Simulation summary

We ran DD-r²SCAN on a fluorine interstitial defect (F_i) in zinc-blende SiGe (ordered alloy, total magnetic moment 0 μB for q = +1 and 1 μB for q = 0) (remark: the same atoms are lower as another defect; one charge is never the lowest (negative U)) and found that its E(+/0) - E_VBM is 0.78 eV and its E_CBM - E(+/0) is 0.32 eV.
When a single Ne atom on a freestanding h-BN monolayer with one N vacancy (the relaxed defect's two sides differ, and one is called the upper) is calculated with transition-state theory on RPBE-D3(0) on r²SCAN+rVV10 geometries (remark: not checked against measurements; rough, by a factor of ten or more; no tunnelling), the base-10 logarithm of the membrane-crossing rate per opening in s⁻¹ from the gas phase at 1 bar and 25 °C is -97.8 and the base-10 logarithm of the membrane-crossing rate per opening in s⁻¹ from the gas phase at 1 bar and 400 °C is -40.0.
We ran LAK on r²SCAN geometries on a Ga atom (neighbours O at 1.81, 1.84 and 1.96 Å; nearest metal Ga at 2.98 Å; 1.98 Å from the defect) with the most spin in its sphere at an O vacancy (charge +1; the missing O was bonded to 1 In, 2 Ga and 1 Zn; nearest metals Ga at 2.0 Å, In at 2.4 Å, Ga at 2.5 Å, Ga at 2.8 Å and Zn at 2.9 Å) in amorphous InGaZnO4 (remark: not checked against measurements; a learned potential made the glass; it may ionize in a larger cell; the isotropic part lacks core polarization; this form is never the stable one in HSE06) and found that its ⁶⁹Ga isotropic hyperfine coupling constant is 2422 MHz, its gallium-69 principal hyperfine value of least magnitude is 2352 MHz, its intermediate-magnitude principal value of the ⁶⁹Ga hyperfine tensor is 2355 MHz and its ⁶⁹Ga hyperfine tensor eigenvalue of greatest magnitude is 2560 MHz.
When lone gold adatom on suspended monolayer 1H-MoSe2 with one Mo and three of its coordinating Se atoms missing, cut from the upper surface is calculated with rev-vdW-DF2 on r²SCAN+rVV10 geometries (remark: not checked against measurements; leaving the opening costs more), the barrier to cross the sheet from its most stable binding site is 0.47 eV.
When anatase-type TiO2 with Te occupying 4 of the Ti sites in 8 formula units (single SQS, zero stress, space group P1, ideal anatase axes with a ≤ b) is calculated with r²SCAN+rVV10 (remark: this method missed its lab check; the anatase cell is partly reconstructed; functionals give different forms of the anatase cell; the cell is polar, so this may be a frozen ferroelectric's response), the soft TO mode frequency for E ∥ a is 62 cm⁻¹, the polar soft-mode frequency ωSM along b is 105 cm⁻¹, the soft phonon frequency for polarization along c is 62 cm⁻¹, the relative weight of the soft mode in the phonon part of the permittivity (E ∥ a) is 0.16, the fractional soft-mode contribution to ε_ion along b is 0.15 and the soft-mode fraction of the ionic dielectric constant along c is 0.35.
We ran rev-vdW-DF2//r²SCAN+rVV10 on the reaction SiH3CH3(g) → SiH2CH3* + H* (dissociative adsorption) at two bonded surface atoms (bare Ge and bare Ge) on Ge(110) surface with its remaining dangling bonds terminated by H (periodic surface cell, 1.36 nm²) (remark: not checked against measurements) and found that its binding energy before reaction (negative if bound) is -0.35 eV and its E(product) − E(separated reactants) is -1.25 eV.
When an adlayer of OH on the Si-terminated (111) surface of C54 TiSi2 (cell cross-section 1.36 nm^2) is calculated with RPBE//rev-vdW-DF2 (remark: not checked against measurements), the ΔEf per adsorbate at 0.7 nm^-2 vs. H2O(g) and H2(g), mean is -0.44 eV.
When an isolated pair of neutral P and Os atoms (lowest electronic state found, spin-unrestricted) is calculated with scalar-relativistic r²SCAN, the number of excess majority-spin electrons at a distance of 0.6 Å is 3, the number of excess majority-spin electrons at a distance of 0.7 Å is 3, the number of excess majority-spin electrons at a distance of 0.8 Å is 3, the number of excess majority-spin electrons at a distance of 0.9 Å is 1, the number of excess majority-spin electrons at a distance of 1 Å is 1 and the number of excess majority-spin electrons at a distance of 1.1 Å is 1.
When an inhibitor layer of hexamethyldisilazane (bound by SiMe3(NHSiMe3) → Si2C6H18N* + ½ H2) on TiN (100), bare (inhibitor coverage 0.6 nm⁻² (molecules), 1.78 nm² cell) is calculated with r²SCAN+rVV10 (remark: its electronic state is in doubt), the vdW surface coverage fraction is 0.29, the largest pinhole diameter is 9.3 Å and the average elevation of the molecules' outermost atoms above the surface is 5.6 Å.
We ran r²SCAN + Boltzmann transport with a constant mean free path on B20 CoSi [P213] (r2SCAN structure) (remark: not checked against measurements) and found that its Δρ⊥/ρ0 (orbital, averaged over three axes, Bλ = 100 T·nm) is 1.6 %, its Δρ⊥/ρ0 (orbital, averaged over three axes, Bλ = 1000 T·nm) is 68 %, its longitudinal orbital magnetoresistance Δρ/ρ at Bℓ = 100 T nm, averaged over three axes is 0.26 % and its longitudinal orbital magnetoresistance Δρ/ρ at Bℓ = 1000 T nm, averaged over three axes is 5.0 %.
When the reaction O-H* + MoO2Br2 → O-MoO2Br* + HBr on a-MoO3 with 4.1 OH/nm² (Mo native oxide model) (cell footprint 1.46 nm², gas pressure set to 10 Pa) is calculated with transition-state theory on HSE06-D3(BJ)//r²SCAN+rVV10 (remark: r2SCAN+rVV10 missed its lab check on sticking probabilities; an upper limit; from a constrained structure, not a true saddle; one patch of a glass that a learned potential made; with estimated vibrations), the Arrhenius activation energy for reaction from the adsorbed state (250 °C) is 1.01 eV, the base-10 logarithm of the unimolecular rate constant from the adsorbed state in s⁻¹ at 250 °C is 3.0 and the base-10 logarithm of the reactive sticking coefficient, 250 °C is -7.7.
We ran PBE0-D3(BJ) on the gas-phase reaction WO2(NMe2)2 → WO2(NMe2) + NMe2 (remark: not checked against measurements) and found that its bond dissociation enthalpy, ΔH_298 is 359.8 kJ mol⁻¹ and its reaction entropy ΔSr (298 K, 1 bar) is 201 J/(mol K).
We ran HSE06 ΔSCF on r²SCAN+rVV10 geometries on a surface C atom (bonded to 3 H and Si; level with the surface's top heavy atom; one of 9 alike) of Si(111), with one CH3 on each top Si atom and found that its C 1s photoelectron peak position on a vacuum-referenced binding-energy scale calibrated with one experimental line is 288.10 eV.
We ran r²SCAN-D4/SMD//B3LYP-D4 on the aqueous cleavage of the Si-O bond of SiF-O at a corner of the cube Si8O12, whose other corners bear H (a cluster model of SiO2) by H3PO4 (extra explicit waters: 3, etchant: 1 M, mechanism: associative) (remark: this method missed its lab check) and found that its Gibbs free energy barrier at 25 °C (largest rise from the reactants or any preceding minimum) is 65.5 kJ mol⁻¹ and its common logarithm of the transition-state theory (TST) rate per bond per second in 1 molar etchant at 25 °C is 1.3.
When the reaction [C2H3O2]* + MoOF4 → F* + [C2H3O2]MoOF3* at a full inhibitor layer of acetic acid (bound by AcOH → C2H3O2* + ½ H2; 7.4 per nm²) on W (110), bare (cell footprint 1.48 nm², gas pressure set to 10 Pa) is calculated with transition-state theory on optB88-vdW//r²SCAN+rVV10 (remark: not checked against measurements; a higher saddle may lie on the way; each molecule is taken to wait as the bound ion; from a constrained structure, not a true saddle; the adsorbed precursor is ionized, so this holds only at about one per cell; the product can fall back, so it assumes a further step that takes 1 s; with estimated vibrations), the base-10 logarithm of the per-site net rate in s⁻¹ at 250 °C, assuming no competing reactions is -16.5, the base-10 logarithm of the per-site net rate in s⁻¹ at 400 °C, assuming no competing reactions is -15.3 and the base-10 logarithm of the per-site net rate in s⁻¹ at 550 °C, assuming no competing reactions is -15.0.
We ran ωB97M-V//ωB97X-D3(BJ) on the gas-phase ion-pair formation e⁻ + As(OEt) → As⁻ + OEt⁺ (rearranged) + e⁻ (remark: not checked against measurements) and found that its thermochemical threshold Eth(0 K) is 8.16 eV.
We ran RPBE on nitrogen impurity at the (11-23)[1-100] symmetric tilt boundary in hexagonal close-packed ruthenium (A = 0.83 nm² per solute) (remark: only its sign in r2SCAN was checked against measurements) and found that its solute-induced change in the work of separation per solute atom in the Rice-Wang model, lowest-energy site on either fracture surface (negative = embrittling) is -1.44 eV.
When electron-impact ion-pair formation from gas-phase Ga(OAc)2 yielding Ga(OAc)⁺ and OAc⁻ is calculated with B2GP-PLYP-D3(BJ)//ωB97X-D3(BJ) (remark: not checked against measurements), the thermochemical threshold Eth(0 K) is 8.07 eV.
We ran DD-RSH-CAM on a phosphorus interstitial defect (P_i) in LiNbO3-type LiTaO3 and found that its closest phosphorus–oxygen distance, charge state +5 is 1.70 Å, its closest phosphorus–oxygen distance, charge state +3 is 1.64 Å, its closest phosphorus–oxygen distance, charge state -1 is 1.74 Å and its closest phosphorus–lithium distance, charge state -3 is 2.27 Å.
We ran B3LYP-D4/C-PCM on the fourth transition state in the aqueous cleavage of the Si-O bond of Si(OH)F2-OSi(OH)3 (a cluster model of SiO2) by HF2⁻ with NH4⁺ (3 further explicit waters, etchant at 1 mol/L, its parts already together, associative path; at this point: Si-O breaks) and found that its Si–O distance to the leaving group is 2.458 Å and its absolute value of the imaginary frequency is 47 cm⁻¹.
We ran rev-vdW-DF2//r²SCAN+rVV10 on the reaction N(surface) + 3/2 Cl2(g) → 3 Cl(surface) + 1/2 N2(g) on rearranged, initially bare β-Si3N4(0001) with 2.7 N/nm² each replaced by 3 Cl (1.50 nm^2 surface supercell) (remark: not checked against measurements; a rebuilt layer, which a real surface needn't reach; its edge-sharing tetrahedra may be unusually reactive) and found that its ΔEr averaged over coverage from 0 to this value is -6.62 eV.
When Si replacing Mo at the coincidence heterointerface of the tetragonal polymorph of MoSi2, (110) face, and the N-terminated (0001) face of WC-prototype TaN (1 antisite/0.71 nm², 4:9 surface-cell match, twist angle 0.1°, strain in TaN of 2.8% and 2.5%) is calculated with GGA-PBEsol (remark: the same calculation in r2SCAN missed its lab check; an idealized interface, with no sites tried inside the TaN; the fracture surfaces are metastable), the work-of-separation change per antisite atom, Rice–Wang, MoSi2 fracture surface (embrittling if negative) is -1.74 eV.
When an N atom (in C6H19N3Sb; bonded to 2 C and Sb) of reacted Sb(NMe2)3 (turned into C6H19N3Sb (with H from the slab, on O)) on α-cristobalite SiO2(101) with 4.9 single silanols per nm² (coverage 0.61 per nm²) is calculated with r²SCAN on r²SCAN+rVV10 geometries (remark: other products may be lower; less sure, as electrons probably drifted into a level that the hole pulls down), the q_Bader(N) with the core hole (hole charge included) is -1.20 e and the change in adsorbate Bader electron population from the ground state to the core-hole state (overestimates electron transfer) is 0.11.
We ran HSE06 hybrid DFT on N on O's site next to N on O's site in wurtzite ZnO [P63mc] (in its lowest form at each charge) (remark: not checked against measurements) and found that its minimum eigenvalue of the elastic dipole tensor P(q = -1), electron chemical potential at the VBM (positive for a defect that expands the host) is -1.9 eV, its middle of the three eigenvalues of the elastic dipole P, charge state q = -1, Fermi level pinned at the VBM, P > 0 for expansion is 1.7 eV and its elastic dipole tensor, max. principal value (q = -1, EF at VBM, > 0 for expansion) is 2.8 eV.